Simulation summary

formula	symmetry	method	calculated band gap [eV]
BaSr₄Mg	P4/mmm	DFT-r2SCAN	0.0